r2SCAN+U run on W2CrYO8 [P2/c, #13] finished: other spins edge below the valence band top = 2.31 eV, other spins edge above the conduction band bottom = 1.01 eV
r2SCAN+U run on WTiSr2O6 [P-1, #2] finished: distance to the next valence band of its spin = 0.02 eV
DFT-r2SCAN run on Pt2IrRh2Ni2 [C2/m, #12] finished: resistivity times mean free path along worst axis = 10.7 ×10⁻¹⁶ Ω m², spin polarisation of current = -36 %
r2SCAN+rVV10 run on Y4S3 [R-3m, #166] finished: volume = 23.0 Å³/atom
DFT-r2SCAN run on TiZr3Ba4O12 [I4mm, #107] finished: mean Bader charge (Ba) = 1.58 e, mean Bader charge (Zr) = 2.63 e, mean Bader charge (Ti) = 2.35 e, mean Bader charge (O) = -1.38 e
r2SCAN+rVV10 run on LaSr3Ba2Te6 [C2/m, #12] finished: electrons per atom (filled shells, Ba 5p) = 6.0, band centre from the Fermi level (filled shells, Ba 5p) = -14.64 eV, electrons per atom (filled shells, La 5d) = 2.0, electrons per atom (filled shells, La 4f) = 0.2, band centre from the Fermi level (filled shells, La 4f) = -2.85 eV, electrons per atom (filled shells, Te 5s) = 1.8
r2SCAN+rVV10 run on Ti2BiSe6 [C2/m, #12] finished: mean Bader basin volume (Ti) = 9.7 Å³, mean Bader basin volume (Bi) = 22.1 Å³, mean Bader basin volume (Se) = 30.1 Å³
DFT-r2SCAN run on Ga4PtY [Cmcm, #63] finished: plasma frequency = 4.83 eV, rms Fermi velocity = 7.80 ×10⁵ m/s, resistivity times mean free path = 17.4 ×10⁻¹⁶ Ω m², lowest plasma frequency = 3.70 eV, highest plasma frequency = 5.34 eV, resistivity times mean free path along best axis = 14.8 ×10⁻¹⁶ Ω m²